Calculated properties

At the r2SCAN meta-GGA level, BiLiO2(101) (space group Pbcm) shows a surface energy of 0.2 J/m².